Crystal & Symmetry & Case & Functional & Remark & Result & experiment \\
\hline
Dy6TlSi2 & P-62m & - & r2SCAN, with independent particles & - & thin-film extinction coefficient (k) at λ = 193 nm 1.85; optical constant n of the film at a wavelength of 193 nm 1.44 & - \\
Ca2NiO4 & I4/mmm & - & r2SCAN+DMFT at 600 K with no U on the anions, paramagnetic, from the conductivity under 0.5 eV & - & DMFT plasma frequency from the optical conductivity below 0.5 eV 3.07 eV & - \\
scheelite-type CaMoO4 & I41/a & - & r2SCAN & - & electronic contribution to the dielectric constant from r2SCAN 3.75 & - \\
Fe4Ni5 & I4/mmm & - & r2SCAN & - & volumetric mass density 8.54 g/cm³; energy above the convex hull of competing phases 30 meV/atom; E_coh per atom 4.73 eV atom⁻¹; N(EF) 0.98 per eV per atom & - \\
MgPdF6 & R-3 & - & r2SCAN & - & formation energy -2.36 eV atom⁻¹ & - \\
KNd(CO3)2 (010) surface & Pmn2_1 & - & r2SCAN & - & E_surf 1.16 J/m2 & - \\
LiPd3In4 & R-3m & - & r2SCAN & - & modulus of rigidity 30 GPa; tensile modulus 81 GPa & - \\
Sc3S4 & Cmmm & - & anisotropic Eliashberg theory in r2SCAN & - & anisotropic Eliashberg Tc (r2SCAN, with any spin-orbit correction) 0.2 K & - \\
CaZnFe2Ti4O12 & Immm & - & r2SCAN+U & the magnetic order is undecided & net magnetic moment μ 0.40 Bohr magnetons per atom & - \\
Ag2InGaO4 (11-1) surface & P2/m & - & r2SCAN & - & E_surf 0.71 J/m2 & - \\
scheelite-type lanthanum orthoarsenate & - & - & r2SCANh & - & cell volume per atom 13.2 A^3/atom & - \\
Pd5CuP & P4/mmm & - & Meep, on r2SCAN & - & wire-grid extinction ratio (ER) at λ = 248 nm 18.0 dB; wire-grid transmission for the passed polarisation at 248 nm 42 % & - \\
AgMgGaSe3 & Cm & - & G0W0@r2SCAN & - & hole Fermi-surface complexity factor from one-shot GW 4.5; G0W0 hole effective mass along the lightest direction 0.31 m0; one-shot GW effective mass of holes in the heaviest direction 11.63 m0; assured hole complexity factor (G0W0) 3.7; assured valence-band density of states effective mass in the G0W0 approximation 1.90 m0 & - \\
BaWN3 & C2/m & - & r2SCAN & - & volumetric mass density 7.14 g/cm³; energy above the convex hull of competing phases 46 meV/atom; E_coh per atom 5.66 eV atom⁻¹ & - \\
beta-gallium monosulfide & - & - & HSE06 & - & calculated band-gap energy 2.43 eV & band gap = 2.5 eV \\
K3NO4 (potassium orthonitrate) & Pnma & - & DD-r2SCANH & - & calculated band-gap energy 7.94 eV & - \\
NbMoTe4 & P-6m2 & wavelength: 3540, thickness: 10 & r2SCAN, for the best-conducting or the mean polarisation & - & Epl of the lowest plasmon mode (best-conducting or average polarization) 0.49 eV; photon energy at which the interband ε2 reaches 1 for the best-conducting or the mean polarization 0.61 eV & - \\
Na2ZnPtO4 & P2/c & temperature: 300 & Boltzmann equation in r2SCAN & - & mean κ_lat at T = 300 K obtained by solving the phonon Boltzmann equation with r2SCAN force constants 6.47 W m⁻¹ K⁻¹; lowest directional κL at 300 K (r2SCAN, phonon BTE) 4.35 W m⁻¹ K⁻¹; highest-to-lowest directional ratio of lattice thermal conductivity κl at 300 K obtained by solving the BTE with r2SCAN force constants 2.20; mean relative phonon linewidth at 300 K (BTE, r2SCAN) 1.88 % & - \\
Sc3Mg2Pd3 & P4/mmm & - & r2SCAN & - & bulk elastic modulus 80 GPa & - \\
RbScTe2 & R-3m & - & HSE06 & - & cell volume per atom 34.2 A^3/atom & - \\
Ag2HgSnTe4 & I-4 & - & HSEsol & - & formation energy -0.22 eV atom⁻¹ & - \\
BaAu3Bi3 & P6_3/m & - & r2SCAN & - & cell volume per atom 28.7 A^3/atom & - \\
ZrNbC2 & R-3m & - & r2SCAN & - & lowest optical phonon frequency at Γ 162 cm^-1; highest Γ-point phonon frequency without LO–TO splitting 682 cm^-1 & - \\
Ca2NiTeO6 & P2_1/c & temperature: 300 & PBEsol & - & PBEsol-BTE ratio of four-phonon to total scattering for heat-transporting modes at T = 300 K 10.1 %; mean free path at which the normalised cumulative κph reaches 0.5 at 300 K in PBEsol BTE calculations 28.7 nm & - \\
Cs2Pd3Se4 & Fmmm & - & HSE06 & - & calculated smallest valence-to-conduction band separation at the same k-point 2.08 eV & - \\
YIrGe & Pnma & - & r2SCAN & - & bulk elastic modulus 145 GPa & - \\
Zr3NiH & Cmcm & - & r2SCAN & - & net magnetic moment μ 0.00 Bohr magnetons per atom & - \\
Ag2MgSiTeS3 (110) surface & Cm & - & r2SCAN & - & E_surf 0.39 J/m2 & - \\
Cd3Ti2O7 & Cmc2_1 & start: r²SCAN & G0W0@r2SCAN & - & smallest direct quasiparticle gap from G0W0 on top of r2SCAN 3.63 eV; minimum direct gap minus fundamental gap from G0W0 on top of r2SCAN 0.00 eV & - \\
LaAg10Zn2 & C2/m & - & r2SCAN & - & calculated band-gap energy 0.00 eV & - \\
CaYIn & P6_3/mmc & - & isotropic Eliashberg theory in r2SCAN & - & superconducting transition temperature from isotropic Eliashberg theory 0.0 K & - \\
LaAuO3 & C2/m & - & MPB, on r2SCAN with the gap of HSE06 & - & shortest wavelength with anomalous dispersion in a waveguide 642 nm & - \\